Computed values

1. amorphous In-Ga-Zn oxide (In:Ga:Zn = 1:2:1), 12 O atoms (those within 4 Å of the defect) at an O vacancy (charge 0; the missing O was bonded to 1 In and 2 Ga; nearest metals Ga at 1.4 Å, Ga at 1.5 Å, In at 3.3 Å, In at 3.4 Å and Ga at 3.5 Å): DFT-r2SCAN (remark: not checked against measurements; a learned potential made the glass; includes a lasting rearrangement of the glass) mean initial-state O 1s binding-energy shift (relative to the same atoms without the defect) -0.06 eV